With r2SCAN meta-GGA, we obtain for Sc₅Sb₃S (P6₃/mcm, #193) a ρ of 5.39 g cm⁻³, a signed distance to the hull of all other phases (positive above) of 4 meV per atom, an atomization energy per atom of 4.69 eV/atom and a DOS(E_F) of 0.62 per eV per atom.

Calculations on CdCa₂Sb₂ (Pnma, #62) with r2SCAN meta-GGA yield a formation energy per atom of -0.97 eV/atom.

Calculations on Al₃O₃N (R3̄m, #166) with r2SCAN meta-GGA yield a bulk elastic modulus of 234 GPa.

Calculations on Cu at the Ti position (Cu_Ti) in tetragonal barium titanate with the study of a defect (r2SCAN, against HSE06's band edges) yield a defect formation energy at mid-gap under the most favorable growth conditions of 0.19 eV and a mid-gap defect formation energy minimised over sites and allowed chemical potentials of 0.19 eV.

With the study of a defect (r2SCAN, along one configuration coordinate), we obtain for Cu at the Si position (Cu_Si) in alpha-quartz silica a defect luminescence FWHM at 300 K of 0.70 eV and a HR factor of the defect of 9.0.

Calculations on a (112̄1) slab of CdMgHo (P6̄2m, #189) with r2SCAN meta-GGA yield a surface energy of 1.06 J/m^2.

With the study of adsorption in BEEF-vdW (on RPBE's structures), we obtain for the (130) surface of V3CAs (Cmcm) a BEEF-vdW error estimate for E_ads(H) of 0.07 eV.

With r2SCAN, from the elastic constants, we obtain for Ag8Bi7MoF32 (C2/m) a longitudinal elastic wave velocity of the polycrystalline aggregate of 3.85 km s⁻¹, a transverse elastic wave velocity v_t of the polycrystalline material of 1.86 km s⁻¹ and a Debye temperature θ_D calculated from elastic constants of 249 K.

With r2SCAN+rVV10, we obtain for Sr (strontium) (Pm3̄m, #221) (ISPIN = 1) a ρ of 2.55 g cm⁻³, an atomization energy per atom of 1.90 eV/atom and a DOS(E_F) of 1.50 per eV per atom. Measurements on Sr (Fm-3m) find a density of 2.54 g/cm³ (given as specific gravity) and a cohesive energy of 163.6 kJ/mol (standard enthalpy of atomization).

With r2SCAN meta-GGA, we obtain for a neutral Sn monovacancy (V_Sn) in Sn₃AgLa₃ (C2/m, #12) a change in net magnetic moment per vacancy of 0.09 μ_B.

Calculations on Hf₂N (dihafnium nitride) (P4₂/mnm, #136) with DFT (PBEsol) yield a magnetic moment per atom of 0.00 μB/atom.

With r2SCAN meta-GGA, we obtain for Ni₇Fe₂Gd₃ (R3̄m, #166) a ρ of 9.35 g cm⁻³, a signed distance to the hull of all other phases (positive above) of -1 meV per atom, an atomization energy per atom of 4.78 eV/atom and a DOS(E_F) of 0.62 per eV per atom.